W at the Σ = 9 (221)[1-10] symmetric tilt grain boundary in bcc Mo, substituted for Mo, areal solute concentration 1.12 atoms/nm² by DFT (r2SCAN) (remark: the solute's site lies off the boundary plane) -> shortest W-Mo distance 2.72 Å, Bader charge of the W solute -0.14 e, expansion normal to the boundary, relative to the clean one 0.00 Å